{"formula": "Cu", "sg": "Fm-3m", "case": "cleavage through a sheet of Mg on Cu sites in the (100) plane, 3.92 Mg per nm² or 1 per 4 primitive cells of the plane, neutral cell, cut between atomic planes 1.79 Å apart", "xc": "r2SCAN+rVV10 on r2SCAN geometries", "remark": "the same calculation in r2SCAN missed its lab check", "segregation energy per Mg atom from the bulk to the relaxed fracture surface (negative for an embrittler) [eV]": -0.82, "relative change in relaxed cleavage energy compared with the pristine crystal [%]": -12.6}